With r2SCAN+rVV10, we obtain for CoAlCrBSe6 (space group P-31m, trigonal) a highest magnetic moment on any atom of 2.60 μ_B, a saturation magnetisation μ_0M_s of 0.13 T, an abs(P(EF)) of 62 % and a magnetic energy difference ΔE = E_other − EFM (lowest-energy other order) of 15 meV per magnetic atom. With r2SCAN+rVV10, we obtain for BaIrO5 (space group P-1, triclinic) a highest magnetic moment on any atom of 0.24 μ_B, a saturation magnetisation μ_0M_s of 0.00 T and a magnetic energy difference ΔE = E_other − EFM (lowest-energy other order) of -26 meV per magnetic atom. With r2SCAN+rVV10, we obtain for Ta2SbO7 (space group Cc, monoclinic) a density ρ of 8.09 g cm⁻³, an energy above the convex hull of competing phases of 14 meV per atom and an atomization energy per atom of 6.59 eV per atom. With DFT (r2SCAN), we obtain for AlTi2N3 (space group P63mc, hexagonal) a magnetic moment of 0.0 μ_B/atom.